Computed values

4H-silicon carbide, defect pair of antisite Si on the C sublattice and a C vacancy, 4H polytype, charge -1, spin 1/2, on the quasi-cubic site of C and the quasi-cubic site of C, about C1 symmetry, nucleus: Si with 3 C at 1.90 to 1.97 Å, with the most spin | DD-PBE0 on HSE06 geometries | net unpaired spin inside the atomic Voronoi polyhedron 0.247 electrons
the aqueous reaction HF + SiF3(NH2) → SiF4 + NH3, undissociated molecules at 1 mol/L in pure water, no explicit solvent | ωB97M-V/C-PCM//B3LYP-D4 (remark: checked against only a few measurements) | ΔG_rxn at 25 °C -46.8 kJ mol⁻¹
adsorbed silicon atom on the Si-terminated surface of (021)-oriented C49 HfSi2, ideal cut | r2SCAN + transition-state theory with r2SCAN vibrations (remark: this method missed its lab check on pure metals' adatoms; another, rearranged cut of this plane is lower; this ideal face wouldn't be stable in equilibrium) | log10[Dd (cm²/s)] along [100] at T = 300 °C -5.1
AlEt3 adsorbed on fluorinated monoclinic HfO2(001), with 7.6 bridging F per nm², coverage 0.95 per nm², intact | r2SCAN+rVV10 (remark: one of several forms of this termination; the surface is metastable, as it has a lower form) | adsorbate net charge from Bader analysis 0.23 e | vacuum energy level shift on adsorption -0.14 eV
aqueous [GeF(OH)4]⁻ ion, trigonal bipyramidal, singlet | B3LYP-D4/C-PCM with no outer waters | O–H bond length for the most positively charged H 0.970 Å | zero-point energy correction 148.5 kJ mol⁻¹ | germanium coordination number (CN) 5
CoSi2(111) without adsorbates, its outer trilayer consisting of one Co plane between two Si planes, N atom (bonded to 3 C, and to Si of the surface) of intact adsorbed NMe3, coverage 0.91 per nm² | r2SCAN ΔSCF on r2SCAN+rVV10 geometries (remark: its lab check passed, but had no case like this) | Fermi-referenced N 1s XPS binding energy calibrated to a single measured peak 400.59 eV
SiBr2(CH3)2* dissociation into SiBr2CH3* and CH3* on Mo(110) | harmonic transition-state theory on optB88-vdW//rev-vdW-DF2 (remark: the same calculation in rev-vdW-DF2 missed its lab check on barriers; the path may rise further; only an estimate, as no saddle converged; further bonds break past the saddle) | base-10 logarithm of the forward reaction rate constant in s⁻¹ at 200 °C 10.8 | base-10 logarithm of the forward reaction rate constant in s⁻¹ at 300 °C 11.1 | base-10 logarithm of the forward reaction rate constant in s⁻¹ at 400 °C 11.3 | log10 of the reverse reaction rate per site in s⁻¹ at unit coverages and 300 °C 9.5 | log10 of the reactive sticking coefficient at 300 °C 0.0
(2×1)-reconstructed Si(100) surface with each dimer atom capped by one H, C atom (in C8H11O2Si; bonded to 2 C and Si) of the adsorbed product of the step Si-H* + SiPh(OMe)3 → Si-SiPh(OMe)2* + MeOH, coverage 0.85 per nm² | HSE06 ΔSCF on r2SCAN+rVV10 geometries (remark: not checked against measurements; the product may have lower forms) | core-level C 1s binding-energy shift (relative to C bonded to 2 C and Si in gaseous SiPh(OMe)3) -0.85 eV
SnO2 (P42/mnm) with Ti on 6.25% of the Sn sites (1.7×10²¹ cm⁻³), periodic array of neutral dopants, at the undoped r2SCAN lattice, no spin-orbit coupling | LAK on r2SCAN geometries (remark: not checked against measurements) | VBM shift upon doping, with host-core alignment 0.055 eV | unfolded spectral weight of the valence band maximum 99 % | projection of the VBM state onto Ti 0.0 % | doping-induced conduction band edge shift (aligned at the host cores) 0.206 eV | spectral weight retained by the conduction band edge 93 % | Ti character at the bottom of the conduction band 1.6 %
Si in place of one Ru atom in the top plane of the Ru(10-10) surface | rev-vdW-DF2 | z(Si) − z(top atoms of clean surface) -0.14 Å | displacement Δr of Si from its nominal lattice site 0.14 Å | d_min(Si–Ru) 2.54 Å | partial charge on Si from Bader analysis 0.30 e | maximum displacement of the host atoms 0.07 Å
two-atom system of uncharged Ne and Mn in free space, lowest electronic state found, spin-unrestricted | scalar-relativistic r2SCAN | ⟨S²⟩ value at R = 0.4 Å 0.77 | ⟨S²⟩ value at R = 0.45 Å 3.75 | ⟨S²⟩ value at R = 0.5 Å 3.75 | ⟨S²⟩ value at R = 0.6 Å 3.75 | ⟨S²⟩ value at R = 0.7 Å 3.76 | ⟨S²⟩ value at R = 0.8 Å 3.76
wurtzite GaN alloyed with Lu at 25% of the cation sites, stress-free, one quasi-random Ga36Lu12N48 cell | r2SCAN+rVV10 (remark: not checked against measurements) | vL along c at constant D 6.19 km s⁻¹
gas-phase reaction SiHMe(OEt)2 → Si(OEt)2 + CH4 | CCSD(T)//PBE0-D3(BJ) (remark: the same calculation in ωB97M-V missed its lab check) | one-step enthalpy of the transition state relative to the reactants at 298 K 355.1 kJ mol⁻¹
the gas-phase dissociation Ir(OAc) → Ir + OAc | r2SCAN-D4//ωB97X-D3(BJ) (remark: not checked against measurements; a ground state's spin is unsure) | BDE at 0 K 2.98 eV
two-atom system of uncharged I and W in free space, lowest electronic state found, relative to the separate atoms | scalar-relativistic PBE0 (remark: not checked against measurements) | interaction energy at a separation of 0.9 Å 483.9 eV | interaction energy at a separation of 1 Å 310.5 eV | interaction energy at a separation of 1.1 Å 202.7 eV
gas-phase dissociation As(tBu)Cl2⁻ → AsCl2 + tBu⁻ | ωB97M-V//ωB97X-D3(BJ) (remark: not checked against measurements) | dissociation energy at 0 K 3.86 eV
H at an interstitial site near the interface between the WSe2 monolayer and its amorphous HfO2 overlayer, 0.3 Å into the monolayer WSe2 from interface 1, bonded to 1 O at charge +1, bonded to 1 Hf at charge -1 | TASK (remark: one site in one model; its depth differs with its charge; the same calculation in HSE06 missed its lab check) | E(+1/-1) − Ev, 1L-WSe2 1.18 eV
w-aluminum nitride, defect pair of Ge replacing Al and an Al vacancy, in its lowest form at each charge | DD-r2SCAN (remark: not checked against measurements) | minimum principal component of the elastic dipole tensor, charge state -2, Fermi level at the valence band maximum (positive for expansion) -7.9 eV | intermediate principal value of the elastic dipole tensor (positive = expansive) for charge state -2, Fermi level at the VBM 17.0 eV | highest principal component of the elastic dipole tensor, P_max (charge state -2, Fermi level at the valence band maximum, positive for expansion of the host) 17.2 eV
bare copper(111), reaction CH3S* + H2 → MeSH + H* at a full inhibitor layer of methanethiol (bound by MeSH → CH3S* + ½ H2; 6.1 per nm²), 1.48 nm² cell, gas at 10 Pa | transition-state theory on rev-vdW-DF2//r2SCAN+rVV10 (remark: r2SCAN+rVV10 missed its lab check on layers' densities and losses; a higher saddle may lie on the way) | kB T² d ln k/dT for the reaction from the adsorbed state at 250 °C 0.91 eV | log10 of the first-order rate constant for reaction of the adsorbed species, in s⁻¹, at 250 °C 1.6 | base-10 logarithm of the reverse rate coefficient in s⁻¹ at 250 °C 9.3 | log10 of the reactive uptake coefficient at 250 °C -11.5
ion-pair production in the gas phase (e + IrBr(CO) → Ir(CO)⁺ + Br⁻ + e) | B2GP-PLYP-D3(BJ)//ωB97X-D3(BJ) (remark: not checked against measurements) | Eth (thermochemical, 0 K) 8.28 eV
zinc- and zirconium-codoped wurtzite GaN, with 8.33% and 8.33% of cation sites occupied, respectively, (0001) film at -2% biaxial strain, one quasi-random Ga40Zn4Zr4N48 cell | r2SCAN+rVV10 | cell volume normalized per cation site 22.74 Å3 | c/a 1.665 | internal parameter u averaged over the cell 0.3735 | mean in-plane stress (tensile positive) -8.4 GPa
amorphous InGaZnO4 generated with a cooling rate of 3 K/ps, O atom (neighbours Ga at 1.84 Å (which has 5 O), Zn at 2.01 Å (4 O), In at 2.13 Å (6 O), In at 2.30 Å (5 O); 3.32 Å from the defect) at an O vacancy holding one H (charge -1; as H on metal; the missing O was bonded to 2 In and 1 Ga; nearest metals Ga at 1.7 Å, In at 1.8 Å, In at 2.2 Å, Ga at 3.3 Å and Zn at 3.5 Å) | r2SCAN ΔSCF (remark: not checked against measurements; a learned potential made the glass; it may ionize in a larger cell; metals trap two of the electrons, and in HSE06 such forms are almost never as stable as charge +1; without the cell's charged background, about 0.2 eV higher per unit of positive charge) | O 1s XPS binding energy shift vs. the mean over O atoms in the defect-free film -0.16 eV
the reaction C2H5* → C2H4* + H* on Al/Ni-terminated NiAl(110) | harmonic transition-state theory on r2SCAN+rVV10//rev-vdW-DF2 (remark: the same calculation in rev-vdW-DF2 missed its lab check on barriers) | base-10 logarithm of the forward reaction rate constant in s⁻¹ at 200 °C 6.7 | base-10 logarithm of the forward reaction rate constant in s⁻¹ at 300 °C 7.7 | base-10 logarithm of the forward reaction rate constant in s⁻¹ at 400 °C 8.4 | log10 of the reverse reaction rate per site in s⁻¹ at unit coverages and 300 °C 5.8
decomposition of surface-bound SiH3OCH3 to surface-bound CH3O and SiH3 on silicon-terminated TaSi2(10-12) | harmonic transition-state theory on RPBE//rev-vdW-DF2 | base-10 logarithm of the forward reaction rate constant in s⁻¹ at 200 °C 10.7 | base-10 logarithm of the forward reaction rate constant in s⁻¹ at 300 °C 11.0 | base-10 logarithm of the forward reaction rate constant in s⁻¹ at 400 °C 11.2 | log10 of the reverse reaction rate per site in s⁻¹ at unit coverages and 300 °C 8.1 | log10 of the reactive sticking coefficient at 300 °C -4.7
the reaction SiCl4* → SiCl3* + Cl* on Si-terminated C54-TiSi2(111) | optB88-vdW//rev-vdW-DF2 (remark: the same calculation in rev-vdW-DF2 missed its lab check) | ETS − EIS, with the adsorbed reactant as initial state 0.66 eV | transition-state energy referenced to the vapor-phase reactant 0.17 eV
ZnO (wurtzite), La content 8.33% of cation sites, compensating cation vacancies 4.17% of cation sites, stress-free, one quasi-random Zn42La4O48 cell | HSE06 (remark: not checked against measurements) | unit-cell parameter a 3.271 Å | unit-cell parameter c 5.318 Å
gas-phase reaction CH3CH(CH3)NCHCHNH → CH3CHNCHCHNH + CH3 | a collision-limit estimate on CCSD(T)//PBE0-D3(BJ) with Lindemann falloff (remark: not checked against measurements) | log k upper limit (base 10, k in s⁻¹) at 300 °C and 100 Pa N2 -8.4
gaseous MnCl(CO)2, name: dicarbonylchloromanganese | ωB97M-V//ωB97X-D3(BJ) (remark: not checked against measurements) | ionisation energy (vertical) 7.49 eV | adiabatic IE 6.92 eV
amorphous phase of MgSiO3, reaction Si-O + HF → Si-F + H-O of one molecule with one Si-O bond, at one 1.7 Å bond picked as typical, with the attacked Si bonded to 4 O, and the leaving O to 2 Si and 1 Mg at angles of 110° and 111° to the bond | r2SCAN on r2SCAN+rVV10 geometries (remark: the same calculation in r2SCAN+rVV10 missed its lab check on reaction energies; a learned potential made the glass; other bonds change too; the search is unsure in glasses with a metal; the search may have missed a lower form) | ΔE_rxn (vs. free molecule + empty glass, negative = favourable) -0.81 eV
clean TiO2-terminated (001) surface of tetragonal SrTiO3, etch step *OH + *OH → *O + H2O(g) (H2O forming from OH and a neighbouring OH; once the site has reacted with 2 HBr), 1.21 nm² cell | HSE06-D3(BJ)//r2SCAN+rVV10 (remark: not checked against measurements; a better way to the gas may need less; the initial surface may have a lower form) | largest cumulative energy rise from any state to a later one on the reaction and desorption pathway 2.06 eV
bare TiN(100), MoO2Cl2 adsorbed on a full inhibitor layer of pivalic acid (bound by tBuCOOH → C5H9O2* + ½ H2; 3.9 per nm²), 1.78 nm² cell | optB88-vdW//r2SCAN+rVV10 (remark: not checked against measurements; the adsorbed precursor is ionized, so this holds only at about one per cell; the reference layer relaxed to a lower form) | molecular ΔE_ads (negative for binding) -0.70 eV
vacancy-compensated Be-doped wurtzite Al0.75Sc0.25N (Be on 18.8% of cation sites, vacancies on 6.25% of N sites), stress-free, one quasi-random Al27Sc12Be9N45 cell | r2SCAN+rVV10 | average Bader charge of Al 2.49 e | average Bader charge of Be 1.72 e | average Bader charge of Sc 1.89 e | average Bader charge of N -2.34 e